First-principles data

| formula | functional | first reactant's Hirshfeld charge on iridium [e] | second reactant's reacting O–H bond length [angstrom] | BO_Mayer(O–H) of the reacting bond in reactant 2 | Hirshfeld charge on O in the second reactant [e] |
|---|---|---|---|---|---|
| gas-phase oxidative addition Ir(MeCp) + H2O → IrH(MeCp)(OH) | ωB97X-D3(BJ) | 0.03 | 0.96 | 1.00 | -0.33 |